Simulation summary

Compound, Space group, Theory, Calculated Eg [eV]
Y2Te3, P4_2/nmc, r2SCAN, 0.23
ordered Mg1.5Hg0.5Tl, P6_3/mmc, r2SCAN, 0.00